formula, symmetry, case, theory, remark, result
chromium(III) nitride, Fm-3m, lattice fixed to that of NbN, PBEsol, doubtful, D(E) averaged from about 0.2 eV below to about 0.2 eV above EF 0.856 states/eV per atom
WMoSeTe2S, P3m1, +0.5% biaxial strain in the (0001) plane, PBEsol, doubtful: it includes the strain energy of another functional's geometry, elastic strain energy 1.042 meV/atom
stannous selenide, -, isolated sheet, RPBE, doubtful: it relaxed to a cell whose proportions differ from the given one's by over 8%, electron affinity (EA) 3.2 eV
NbSiC2, P-4m2, -, PBE, -, lattice parameter a 3.215 Å; c-axis lattice parameter 4.829 Å; density ρ 4.824 g/cm^3; mean nearest-neighbour (NN) spacing 1.973 Å